Computed values

[HSE06] Cu4Ni4Pt (space group I4/mmm, no. 139), (110) face, 10.7 Å film (remark: doubtful: it includes the strain energy of another functional's geometry): specific surface energy = 1.8 J m-2
[HSE06] IrFeB (space group Fdd2, no. 43), (100) face, 8.4 Å film (remark: doubtful: it includes the strain energy of another functional's geometry): specific surface energy = 2.2 J m-2
[r2SCAN] CoPtCuAl5 (space group P4mm), (110) surface, 4.0 Å film: specific surface energy = 1.5 J m-2
[PBEsol] MnFe3Ni (space group I4mm), (110) surface, 3.9 Å film (remark: doubtful): specific surface energy = 2.6 J m-2
[MACE-MPA-0 (machine-learned potential)] Ni3PtCo (space group I4mm, no. 107), (110) face, 5.5 Å film: specific surface energy = 2.2 J m-2
[r2SCAN] Hf2B3 (space group Cmcm, no. 63), (100) face, 5.2 Å film: specific surface energy = 3.6 J m-2
[BLYP] ordered Zr0.5Ti0.5O2 (space group I41md, no. 109), (110) face, 9.4 Å film (remark: doubtful: it includes the strain energy of another functional's geometry): specific surface energy = 0.6 J m-2
[HISS] Ru2WNbTa2 (space group Cmmm, no. 65), (100) face, 8.9 Å film (remark: doubtful: it includes the strain energy of another functional's geometry): specific surface energy = 3.1 J m-2
[MS-PBEl] V3Ag2S6Se (space group P-62m, no. 189), (10-10) face, 14.1 Å film (remark: doubtful: it includes the strain energy of another functional's geometry): specific surface energy = 0.8 J m-2
[PET-OMat-S (machine-learned potential)] Sn4Ti6Hf (space group R-3m, no. 166), (10-11) face, 14.3 Å film: specific surface energy = 1.5 J m-2
[PBEsol] BaNiF4 (space group Cmc21), (010) surface, 21.6 Å film: specific surface energy = 0.3 J m-2
[PBEsol] Au3Ti2 (space group P4/nmm, no. 129), (100) face, 10.1 Å film: specific surface energy = 2.1 J m-2